Calculated properties

Compound	Case	Theory	Remark	non-dissociative adsorption energy (negative if bound) [eV]
amorphous Si3N4 film surface with NH2 and NH site densities of 4.3 and 4.3 nm⁻², respectively	bis(ethylcyclopentadienyl)ruthenium adsorbed on a full inhibitor layer of HCOOH (bound by HCOOH + NH2* → CHO2* + NH3; 4.3 per nm²), lateral cell area: 1.16 nm²	optB88-vdW//r2SCAN+rVV10	not checked against measurements; one patch of a glass that a learned potential made; the slab has a lower form	-1.32
a-SiO2 with a surface OH coverage of 4.1 per nm²	MoCl5 adsorbed on a full inhibitor layer of methanesulfonic acid (bound by MeSO3H + OH* → CH3SO3* + H2O; 3.4 per nm²), lateral cell area: 1.45 nm²	optB88-vdW//r2SCAN+rVV10	not checked against measurements; one patch of a glass that a learned potential made; the slab has a lower form	-0.82
bare C54-TiSi2(001)	bis(acetylacetonato)dicarbonylruthenium adsorbed, 1.57 nm² cell	RPBE//r2SCAN+rVV10	not checked against measurements; a lower, reacted state exists; includes a rearrangement of the surface; the adsorbed molecule has a nearly broken bond; the slab has a lower form	-1.02
a-Al2O3 with a surface OH coverage of 7.2 per nm²	MoCl5 adsorbed on a full inhibitor layer of pivalic acid (bound by tBuCOOH + OH* → C5H9O2* + H2O; 3.6 per nm²), lateral cell area: 1.11 nm²	HSE06-D3(BJ)//r2SCAN+rVV10	not checked against measurements; one patch of a glass that a learned potential made; the slab has a lower form	-0.52
clean TiN(100) surface	(1-ethyl-1,4-cyclohexadiene)(ethylbenzene)ruthenium adsorbed on a full inhibitor layer of butanal (bound by butanal → C4H7O* + ½ H2; 5.6 per nm²), lateral cell area: 1.78 nm²	rev-vdW-DF2//r2SCAN+rVV10	not checked against measurements; its electronic state is in doubt	-0.55
pristine Ru(0001)	HfI4 adsorbed on a full inhibitor layer of ethanol (bound by EtOH → C2H5O* + ½ H2; 5.7 per nm²), lateral cell area: 1.57 nm²	optB88-vdW//r2SCAN+rVV10	not checked against measurements; it binds more strongly between the inhibitors	-0.71
bare W(110)	MoCl5 adsorbed on a full inhibitor layer of butylphosphonic acid (bound by BuPO3H2 → PC4H10O3* + ½ H2; 5.4 per nm²), 1.48 nm² cell	optB88-vdW//r2SCAN+rVV10	not checked against measurements; the adsorbed precursor is ionized, so this holds only at about one per cell	-1.96
hydroxylated monoclinic ZrO2 (-111) surface with a bridging OH density of 4.5 nm⁻²	HfCl4 adsorbed on a full inhibitor layer of trimethoxy(propyl)silane (bound by Si(nPr)(OMe)3 + H* → SiC5H13O2* + CH4O; 2.3 per nm²), lateral cell area: 1.33 nm²	HSE06-D3(BJ)//r2SCAN+rVV10	not checked against measurements; includes a rearrangement of the surface	-0.56